Calculations on Sr2Ca2SbBiO (I4mm) ([001] axis strained uniaxially by +1%) with PBEsol (remark: doubtful) yield a static k value of 22.4.